First-principles data

Task: estimate the r2SCAN+rVV10 result for a free-standing (110) film of 6 cation layers cut from rutile (P42/mnm) TiO2 (2×1 cell, bare) (remark: not checked against measurements; these methods wrongly put other TiO2 phases below rutile).
Answer: energy relative to the bulk rutile (P42/mnm) phase 173.1 meV per cation